Computed values

scalar-relativistic MP2 predicts that an isolated pair of neutral Ni and Tc atoms (lowest electronic state found, relative to the separate atoms) (remark: not checked against measurements; less sure, as one determinant describes the pair poorly; far from CCSD(T), as second order isn't enough) has an interaction energy at a separation of 1.3 Å of 20.67 eV, an interaction energy at a separation of 1.4 Å of 10.26 eV and an interaction energy at a separation of 1.6 Å of 1.503 eV. r²SCAN-D4//ωB97X-D3(BJ) predicts that the vapor-phase conversion of TiBr4 to Ti(CH3CH(CH3)O)Br3 by protonolysis with CH3CH(CH3)OH (byproduct HBr) (remark: the same calculation in ωB97M-V missed its lab check on transition metals' reaction enthalpies) has a H(products) − H(reactants) at 298 K of -25.1 kJ/mol.